hexagonal LaIr6Ge3Si (P-6m2) by r²SCAN → CIELAB lightness L* 75, a* value 0.00, CIE b* 1, chroma C* 1
tetragonal Y2MgPd4Ga3 (P-4m2) by r²SCAN → CIELAB lightness L* 81, a* value 2, CIE b* 21, chroma C* 21
Ca2LaZn3 (Cmmm) by r²SCAN → CIELAB lightness L* 83, a* value -4, CIE b* 4, chroma C* 6
tetragonal Zr5Pt (P4/mmm) by r²SCAN → CIELAB lightness L* 81, a* value 1, CIE b* 3, chroma C* 3